Computed values

Hf2In (space group P2_1/m) by MACE-MPA-0 (machine-learned potential) -> bulk modulus K 111 GPa
Ti2MoNi (space group P4/mmm) by PBEsol -> bulk modulus K 176 GPa